Computed values

We ran PBEsol on Li2SrGeSe4 in I-42m (at 2 GPa) and found that its CBM effective mass is 0.35 m_0. When Hf2Pb2C in R-3m is calculated with PBEsol (remark: without LO-TO splitting), the highest-frequency Γ mode without LO–TO splitting is 591 cm^-1. We ran MACE-MPA-0 (machine-learned potential) on Lu3ScGe4 in Cm (-2% biaxial strain in the (010) plane) and found that its E(ε) − E(0) is 9.170 meV per atom and its mean in-plane normal stress in the tension-positive convention is -3.629 GPa. We ran HSE06 on Li7Au2 in P-31m and found that its mean density of states in a window of roughly ±0.2 eV centred on EF is 0.282 states/eV per atom. We ran rVV10 on C6H7N3O3 in P21/c (+1.6% biaxial strain in the (001) plane, other dimensions held) (remark: doubtful) and found that its CBM effective mass is 4.59 m_0. We ran rVV10 on C5H5Br3GaN in P21/c and found that its calculated VBM–CBM gap is 3.45 eV. We ran r2SCAN on AuPbSeF in P4/nmm (on the lattice of AgPbSeF) and found that its harmonic mean of the directional hole effective masses is 0.451 m_0, its GH is 20.27 GPa, its VRH-averaged elastic modulus E is 55.15 GPa, its stiffness matrix element C11 is 103.7 GPa and its stiffness matrix element C12 is 51.00 GPa. When MgIr2O6 in P-421m is calculated with LDA (remark: doubtful: it includes the strain energy of another functional's geometry), the formation energy from the elements is -1.62 eV atom⁻¹. We ran r2SCAN on In5GaAl2N4As4 in Pm and found that its cell volume per atom is 19.5 Å3/atom. When Cd2Hg3Se2TeS2 in Pm is calculated with SOGGA, the formation energy from the elements is -0.27 eV atom⁻¹. We ran r2SCAN on Sc3Ag3ReSe8 in R-3m and found that its formation energy from the elements is -1.00 eV atom⁻¹. We ran PBEsol on Sr2IrNi in R3m and found that its formation energy from the elements is -0.15 eV atom⁻¹. We ran AM05 on CaCuAs in P-6m2 and found that its calculated VBM–CBM gap is 0.00 eV. We ran r2SCAN on TiCo2 in I41/amd and found that its net magnetic moment μ is 0.01 Bohr magnetons per atom. When SnGeSe4 in P-42c is calculated with HSE06, the calculated smallest valence-to-conduction band gap at the same k-point is 1.426 eV and the median optical transition energy is 5.522 eV. When Rb2HgSnSe4 in I-42m is calculated with PBEsol, the lowest zone-center optical phonon frequency (negative if imaginary) is 37.30 cm^-1, the average electronic part of the relative permittivity is 6.370 and the zero-frequency electronic refractive index (directional average) is 2.524. We ran AFQMC on antifluorite Rb2O in Fm-3m and found that its cohesive energy per atom is 2.545 eV atom⁻¹. Experiment gives it a cohesive energy of 2.57 eV per atom. When Rh2Pd3Pt3 in C222 is calculated with PET-OMat-S (machine-learned potential), the formation energy from the elements is 0.00 eV atom⁻¹. We ran r2SCAN on Be2Pb2SSe3 in P3m1 and found that its formation energy from the elements is -0.61 eV atom⁻¹. We ran r2SCAN on Zn2CdSe3 in Cmc21 and found that its formation energy from the elements is -0.81 eV atom⁻¹. When quartz-type germanium dioxide is calculated with PBEsol (remark: doubtful), the harmonic mean of the directional hole effective masses is 5.269 m_0. We ran mBJ on Mg3ZnPb2S4Se2 in P1 and found that its calculated smallest valence-to-conduction band gap at the same k-point is 2.649 eV. When NiMoF6 in R-3 (-1.2% uniaxial strain along [0001]) is calculated with MACE-MPA-0 (machine-learned potential), the E(ε) − E(0) is 0.381 meV per atom and the σ (uniaxial, tension positive) is -0.680 GPa. When Ru7Ni in Pmmm is calculated with HSE12s, the calculated VBM–CBM gap is 0.00 eV. When HfTiV2Se2Te6 in P1 is calculated with r2SCAN+D3(BJ), the formation energy from the elements is -0.76 eV atom⁻¹. We ran PET-OMat-S (machine-learned potential) on Mn2PdAu3 in Cmmm (remark: doubtful: it relaxed to a cell whose proportions differ from the given one's by over 8%) and found that its GH is 36.68 GPa, its VRH-averaged elastic modulus E is 100.3 GPa, its Hill-averaged Poisson ratio is 0.367, its polycrystalline longitudinal elastic wave velocity vl is 3.587 km s⁻¹, its polycrystalline shear wave velocity is 1.645 km s⁻¹ and its θD from the mean sound velocity is 216.9 K. We ran r2SCAN on Cs2Hg2Te3 in C2/m and found that its calculated smallest valence-to-conduction band gap at the same k-point is 0.445 eV. We ran LDA on beryllium selenide in P-3m1 and found that its CBM effective mass is 0.48 m_0. We ran HSE06 on HfZrTi6Ge4 in Amm2 (remark: doubtful: it includes the strain energy of another functional's geometry) and found that its formation energy from the elements is -0.67 eV atom⁻¹. We ran vdW-DF2 on HfNi7 in P-6m2 (+1.2% shear strain between [1-100] and [0001]) and found that its net magnetic moment μ is 0.09 Bohr magnetons per atom. When Ta2Ru in P-3m1 is calculated with PBEsol, the cell volume per atom is 16.0 Å3/atom. We ran HSE06 on Sc2SeTe2 in R-3m and found that its calculated VBM–CBM gap is 0.84 eV.